Computed values

We ran HSEsol on Cs2SbBr6 (No. 225) and found that its calculated band gap E_g is 0.00 eV.
We ran r²SCAN on Cu2Be2GeO5 (R-3m) and found that its enthalpy of formation is -1.52 eV/atom.
We ran r²SCAN on Mg2HfCrC2N2 (P63/mmc) and found that its theoretical density is 6.40 g cm⁻³, its E_compound − E_competing phases is 102 meV per atom, its energy of cohesion is 5.50 eV/atom and its DOS(E_F) is 0.09 per eV per atom.
We ran r²SCAN on the (0001) surface of Cs3Sb2Br9 (P-3m1) and found that its ionisation energy is 5.64 eV.
We ran HSE on intermetallic Rb2PbSn (No. 15) and found that its calculated band gap E_g is 1.09 eV.
When intermetallic MnFePd2 (No. 123) is calculated with r²SCAN, the maximum magnetic moment on an individual atom is 4.07 μ_B, the saturation magnetisation μ_0M_s is 0.00 T, the abs(P(E_F)) is 0.00 % and the min(E_non-FM) − E_FM is -71 meV per magnetic atom.
When intermetallic Mg5Co2Ni6Zn3 (No. 166) (double counting: fixed, bands: pbesol, kelvin: 600) is calculated with PBEsol+DMFT at 600 K with a fixed double counting, paramagnetic, the DMFT-calculated electronic gap of the paramagnet is 0.0 eV, the m*/m_band (DMFT) is 1.33, the γ per formula unit (DMFT) is 15.5 mJ/(mol K²), the largest long-lived local moment along one axis in paramagnetic DMFT is 0.13 μ_B and the maximum DMFT instantaneous local moment √⟨m_z²⟩ is 1.32 μ_B.
When mercury cadmium beryllium telluride (HgCd2BeTe4) (No. 36) is calculated with r2SCAN+rVV10, the volume is 31.1 Å^3/atom.
When PbGe2O6 (No. 162) is calculated with r²SCAN, the theoretical density is 7.67 g cm⁻³, the E_compound − E_competing phases is 5 meV per atom and the energy of cohesion is 4.61 eV/atom.
When sodium osmium fluoride (Na2OsF7) (No. 227) is calculated with r²SCAN, the magnetic moment is 0.00 μB per atom.
When strontium nickel oxide (Sr3NiO5) (No. 12) is calculated with r2SCAN+U, the enthalpy of formation is -2.16 eV/atom.
We ran r2SCAN+rVV10 on bismuth gallium tin telluride (Bi2GaSnTe6) (No. 12) and found that its magnetic moment is 0.00 μB per atom.
When Fr2AgInF6 (Fm-3m) is calculated with HSEsol, the calculated band gap E_g is 4.00 eV.
We ran r2SCAN+U on copper magnesium oxide (Cu2Mg3O5) (No. 5) and found that its volume is 9.5 Å^3/atom.
We ran r2SCAN+rVV10 on Cu2BeGeSe4 (No. 31) and found that its magnetic moment is 0.00 μB per atom.
We ran r²SCAN on Ba3Fe2Sc2As2O5 (I4/mmm) and found that its maximum magnetic moment on an individual atom is 2.99 μ_B, its saturation magnetisation μ_0M_s is 0.00 T and its min(E_non-FM) − E_FM is -335 meV per magnetic atom.